Calculated properties

- GaAlP2 (R3m), R3m order with 12% unlike pairs: MACE-MPA-0 (machine-learned potential) E_rel (reference: R3m ordering, 25% unlike pairs) -1.549 meV per atom